First-principles data

## orthorhombic MgPtSi (Pnma, orthorhombic)
r2SCAN results
minimum plasma energy ħω_p over all directions: 3.03 eV
maximum directional plasma frequency ωp,max: 5.87 eV
Fermi velocity (RMS average): 7.15 10⁵ m/s
product of bulk resistivity and electron mean free path: 16.7 10⁻¹⁶ Ω m²
minimum ρλ over the transport axes: 11.5 10⁻¹⁶ Ω m²
resistivity times electron mean free path along the axis where the product is largest: 34.7 10⁻¹⁶ Ω m²

## FrFeMo2O8 (P-3)
r²SCAN+U results
magnetic moment per atom: 0.00 μ_B/atom

## Li3OsO4 (P2/c)
r2SCAN results
volumetric mass density: 6.33 g cm⁻³
E_coh per atom: 4.82 eV/atom

## orthorhombic silicon nitride imide (Cmc2₁, orthorhombic)
r2SCAN results
cell volume per atom: 10.0 Å3/atom

## hexagonal lithium barium fluoride (P6₃/mmc, hexagonal)
r2SCAN results
ΔHf: -3.79 eV/atom

## orthorhombic Ba₃Mn₉Sb₂As₆ (Imm2, orthorhombic)
r²SCAN+rVV10 results
ΔHf: -0.77 eV/atom

## tetragonal RuReO₄ (I4₁md, tetragonal)
r2SCAN results
volumetric mass density: 9.08 g cm⁻³
formation energy ΔEcp relative to the most competing phases: 85 meV atom⁻¹
E_coh per atom: 5.59 eV/atom
total density of states (TDOS) at EF: 0.53 per eV per atom

## cubic CsMgAs (P2₁3, cubic)
r²SCAN+rVV10 results
ΔHf: -0.67 eV/atom

## monoclinic KTcO(AsO₄) (C2/c, monoclinic)
PBEsol results
μ_0M (PBEsol): 0.00 T

## cubic LiAlCr₄O₈ (F-43m, cubic)
r²SCAN+U results
largest atom-resolved magnetic moment: 2.38 μ_B
saturation magnetisation μ_0M_s: 0.00 T
min(E_non-FM) − EFM: -50 meV per magnetic atom

## hexagonal TiPt₂Be (P6₃/mmc, hexagonal)
r2SCAN results
magnetic moment per atom: 0.00 μ_B/atom

## tetragonal FeBe (P4/mmm, tetragonal)
PBE results
volumetric mass density: 5.85 g cm⁻³
formation energy ΔEcp relative to the most competing phases: 63 meV atom⁻¹
E_coh per atom: 4.47 eV/atom
total density of states (TDOS) at EF: 0.90 per eV per atom

## Sr2GdTaO6 (I4/m)
HSE06 results
ΔHf: -3.21 eV/atom

## orthorhombic CsKSrBr₄ (Imma, orthorhombic)
r2SCAN results
magnetic moment per atom: 0.00 μ_B/atom

## tetragonal Ni₃Rh₄Cu (P-4m2, tetragonal)
PBE results
cell volume per atom: 12.7 Å3/atom

## orthorhombic lithium hafnate (Immm, orthorhombic)
r2SCAN results
calculated Eg: 4.62 eV